First-principles data

formula & symmetry & system & method & remark & result \\
\hline
alpha-quartz SiO2 & P3221 & Al on Si's site next to interstitial Li, charge -1, spin 1/2, about C1 symmetry, nucleus: O with 2 Si at 1.60 to 1.63 Å, 3.63 Å from the atom with the most spin & DD-PBE0 on HSE06 geometries & this charge is never the stable one & a_iso(¹⁷O) -26.8 MHz; electron–nuclear dipolar coupling constant T for ¹⁷O (A∥ = A_iso + 2T) -4.16 MHz; nuclear quadrupole coupling constant of ¹⁷O -5.44 MHz; net unpaired spin inside the atomic Voronoi polyhedron 0.034 electrons \\
HfZrO4 & Pc & W on Hf's site, polar orthorhombic phase, Hf and Zr in alternate (001) planes, charge 0, spin 1, about C1 symmetry, nucleus: O with 1 W at 2.04 Å, 1 Hf at 2.13 Å and 1 Zr at 2.16 Å, 2.04 Å from the atom with the most spin & r²SCAN on HSE06 geometries & in a test radical the isotropic part was over 25% off the all-electron value & a_iso(¹⁷O) -2.04 MHz; electron–nuclear dipolar coupling constant T for ¹⁷O (A∥ = A_iso + 2T) 2.04 MHz \\